Calculated properties

According to DFT-r2SCAN, Y<sub>2</sub>IrZnC (P4/mmm) has an EFG V<sub>zz</sub> (Ir) of -60.7 ×10²¹ V/m², a η<sub>Q</sub>(Ir) of 0.00, an abs(C<sub>Q</sub>) for Ir of 1198 MHz and a highest-frequency Ir NQR line of 599 MHz. At the r2SCAN with HSE06 band edges level, Ta<sub>Ti</sub> in anatase TiO<sub>2</sub> (remark: further charges may be stable) shows a transition level ε(+/0) measured from the VBM of 3.63 eV. According to r2SCAN with HSE06 band edges, interstitial H in BaPd(SO4)2 (C2/m) has a transition level ε(0/−) measured down from the CBM of 0.14 eV. According to DFT-r2SCAN, the 189Os Mössbauer spectrum of Li2SrOs2O7 (I4/mmm) has an Os quadrupole coupling constant of -5.01 mm/s, an EFG V<sub>zz</sub> (Os) of -7.03 ×10²¹ V/m² and a η<sub>Q</sub>(Os) of 0.00. At the DFT-HSE06 level, K<sub>3</sub>Li<sub>2</sub>GaF<sub>9</sub> (P-3m1) shows a max abs(m) in F atomic spheres of 0.34 μ_B. According to DFT-r2SCAN, Pd<sub>3</sub>PtCu<sub>3</sub> (R-3) has an EFG V<sub>zz</sub> (Pt) of -1.87 ×10²¹ V/m² and a η<sub>Q</sub>(Pt) of 0.00. According to r2SCAN with HSE06 band edges, Al<sub>Sc</sub> in La<sub>2</sub>ScAlO<sub>6</sub> (P2<sub>1</sub>/c) (in the growth that favours it most) has an E<sub>f</sub>(q = +1, E<sub>F</sub> = E<sub>VBM</sub>) of -0.19 eV and an E<sub>f</sub>(q = 0, E<sub>F</sub> = E<sub>VBM</sub>) of 0.31 eV. According to DFT-r2SCAN, Ag<sub>4</sub>SnF<sub>10</sub> (I4/m) has a spin wave stiffness D of 137 meV Å² and an A<sub>ex</sub> of 0.55 pJ/m. At the DFT-r2SCAN level, recoil-free γ-ray resonance absorption by gold-197 in BaSr<sub>2</sub>Au (R3m) shows a gold quadrupole splitting Δ of 0.09 mm/s, an EFG V<sub>zz</sub> (Au) of 0.85 ×10²¹ V/m² and a η<sub>Q</sub>(Au) of 0.00. At the r2SCAN with HSE06 band edges level, Cl<sub>O</sub> in orthorhombic SrSnO<sub>3</sub> (Pnma) (site 4c at 0.49 0.25 0.57, in the growth that favours it most) (remark: further charges may be stable) shows an E<sub>f</sub>(q = +1, E<sub>F</sub> = E<sub>VBM</sub>) of -0.29 eV. According to DFT-r2SCAN, ScRhPtIn (I-4m2) has an EFG V<sub>zz</sub> (Pt) of 8.57 ×10²¹ V/m² and a η<sub>Q</sub>(Pt) of 0.00. According to DFT-r2SCAN, Y3PtN (Cmcm) has an EFG V<sub>zz</sub> (N) of 0.94 ×10²¹ V/m², a η<sub>Q</sub>(N) of 0.54, an abs(C<sub>Q</sub>) for N of 0.466 MHz and a highest-frequency N NQR line of 0.413 MHz. According to G0W0@HSE06, LaCuOSe (P4/nmm) (on the r2SCAN structure) has a calculated E<sub>gap</sub> of 3.14 eV. Experiment gives LaCuOSe (P4/nmm) a band gap of 2.82 eV (tetragonal, direct). At the r2SCAN + SOC level, LaCo<sub>2</sub>As<sub>2</sub> (I4/mmm) shows a La orbital moment for magnetization along the c axis of -0.007 μ_B and a μ<sub>orb</sub> of La (spins ∥ a) of -0.012 μ_B. At the r2SCAN+rVV10 level, C2H6KN4O4P (Fdd2) shows a phonon contribution to the Helmholtz free energy (T = 1000 K) of -6 meV/atom. At the r2SCAN with HSE06 band edges level, In<sub>i</sub> in Bi<sub>3</sub>InO<sub>6</sub> (R-3) (remark: further charges may be stable) shows a classical electron capture barrier for charge state +2 of 0.14 eV. According to r2SCAN + SOC, Fe<sub>4</sub>Rh<sub>2</sub>Pd<sub>5</sub> (C2/m) has a magnetocrystalline anisotropy energy per unit volume of 0.27 MJ/m³, a MCA energy of 0.064 meV per magnetic atom and an anisotropy field B<sub>a</sub> of 0.54 T. According to r2SCAN + SOC, hole-type charge carriers in LiNb<sub>3</sub>O<sub>8</sub> (P2<sub>1</sub>/c) (remark: The holes are so heavy that they may hop rather than move in bands, which the calculation assumes) has a thermoelectric power at 300 K and a carrier density of 1e+21 cm⁻³ of 125 μV K⁻¹. According to r2SCAN + SOC, Hf<sub>3</sub>VZn<sub>8</sub> (R3m) has a magnetocrystalline anisotropy energy per unit volume of 0.36 MJ/m³ and a MCA energy of 0.42 meV per magnetic atom. At the DFT-r2SCAN level, alpha-quartz BeF<sub>2</sub> (at 300 K) shows a κ<sub>L</sub> of 3.8 W m-1 K-1, a lattice thermal conductivity κ<sub>pure</sub> of isotopically pure material of 3.8 W m-1 K-1, a κ<sub>ph</sub> with boundary scattering for 100 nm grains of 3.3 W m-1 K-1, a lattice thermal diffusivity of 1.5 mm²/s and an anharmonic linewidth/frequency (heat-capacity-weighted, %) of 2.6. At the DFT-r2SCAN level, BaPt<sub>2</sub>Au<sub>4</sub> (I4/mmm) shows an EFG V<sub>zz</sub> (Ba) of 0.33 ×10²¹ V/m², an abs(C<sub>Q</sub>) for Ba of 1.91 MHz, a highest-frequency Ba NQR line of 0.954 MHz, an EFG V<sub>zz</sub> (Pt) of -11.8 ×10²¹ V/m² and a η<sub>Q</sub>(Pt) of 0.00. At the DFT-r2SCAN level, recoil-free γ-ray resonance absorption by gold-197 in YAuGa<sub>6</sub> (P4/mmm) shows a gold quadrupole splitting Δ of 1.08 mm/s, an EFG V<sub>zz</sub> (Au) of 10.2 ×10²¹ V/m² and a η<sub>Q</sub>(Au) of 0.00. According to r2SCAN + SOC, Fe5CuAl6 (Cmmm) has a magnetocrystalline anisotropy energy per unit volume of 0.037 MJ/m³, a MCA energy of 0.0070 meV per magnetic atom, an anisotropy field B<sub>a</sub> of 0.40 T, a magnetic hardness parameter of 0.92 and a theoretical (BH)_max of 11 kJ/m³. According to DFT-r2SCAN, Pt<sub>2</sub>PdSb (P4/mmm) has an EFG V<sub>zz</sub> (Pt) of -19.5 ×10²¹ V/m² and a η<sub>Q</sub>(Pt) of 0.14. At the DFT-r2SCAN level, recoil-free γ-ray resonance absorption by iridium-193 in La<sub>3</sub>IrC<sub>4</sub> (C2/m) shows an Ir isomer shift relative to Ir metal of 1.92 mm/s, an iridium quadrupole splitting Δ of -9.29 mm/s, an EFG V<sub>zz</sub> (Ir) of -59.8 ×10²¹ V/m² and a η<sub>Q</sub>(Ir) of 0.22. At the DFT-r2SCAN level, La<sub>2</sub>Ag<sub>3</sub>Au (Pmm2) shows an EFG V<sub>zz</sub> (Au) of 30.8 ×10²¹ V/m², a η<sub>Q</sub>(Au) of 0.06, an abs(C<sub>Q</sub>) for Au of 407 MHz and a highest-frequency Au NQR line of 204 MHz. At the r2SCAN+rVV10 level, recoil-free γ-ray resonance absorption by gold-197 in AuAsTe<sub>2</sub> (P2) shows a gold quadrupole splitting Δ of -4.49 mm/s, an EFG V<sub>zz</sub> (Au) of -41.4 ×10²¹ V/m² and a η<sub>Q</sub>(Au) of 0.38. According to HSE06 + SOC, hole-type charge carriers in AgBi(SO<sub>4</sub>)<sub>2</sub> (R-3) has a thermoelectric power at 600 K and a carrier density of 1e+18 cm⁻³ of 800 μV K⁻¹, a thermoelectric power at 600 K and a carrier density of 1e+19 cm⁻³ of 601 μV K⁻¹, a thermoelectric power at 600 K and a carrier density of 1e+20 cm⁻³ of 403 μV K⁻¹ and a thermoelectric power at 600 K and a carrier density of 1e+21 cm⁻³ of 205 μV K⁻¹. According to r2SCAN+rVV10, recoil-free γ-ray resonance absorption by gold-197 in AuGe<sub>2</sub>Se<sub>2</sub> (C2/m) has a gold quadrupole splitting Δ of -3.50 mm/s, an EFG V<sub>zz</sub> (Au) of -33.0 ×10²¹ V/m² and a η<sub>Q</sub>(Au) of 0.08. At the DFT-r2SCAN level, NaLi<sub>3</sub>U<sub>2</sub>S<sub>6</sub> (C2/m) shows a minimum U–S interatomic distance of 2.56 angstrom, a minimum Li–S interatomic distance of 2.59 angstrom and a minimum Na–S interatomic distance of 2.81 angstrom. According to r2SCAN + SOC, Ti<sub>2</sub>CrNi (P4/mmm) has a magnetocrystalline anisotropy energy per unit volume of -0.062 MJ/m³ and a MCA energy of -0.021 meV per magnetic atom. According to DFT-r2SCAN, AgMnIrO<sub>6</sub> (P-31c) has an EFG V<sub>zz</sub> (Ir) of 1.72 ×10²¹ V/m², a η<sub>Q</sub>(Ir) of 0.00, an abs(C<sub>Q</sub>) for Ir of 34.0 MHz and a highest-frequency Ir NQR line of 17.0 MHz.